First-principles data

BEEF-vdW run on Hg2SeTe in P3m1 finished: V/N = 35.2 A^3/atom
PBEsol run on orthorhombic Y₂AlN₃ in Immm, no. 71, +0.8% biaxial strain in the (010) plane finished: V/N = 12.7 A^3/atom